{"formula": "clean a-InGaZnO4 slab", "case": "C atom (in C5H5; bonded to H and 2 C; one of 4 alike) of reacted MgCp2 (split into C5H5Mg (on O and Zn) and C5H5 (on In)), surface coverage 0.86 nm⁻²", "xc": "r2SCAN ΔSCF on r2SCAN+rVV10 geometries", "remark": "its lab check passed, but had no case like this; one small patch, and a learned potential made the glass; other products may be lower", "C 1s BE (vs. E_vac of the adsorbate-free surface, one-point calibration to experiment) [eV]": 289.36}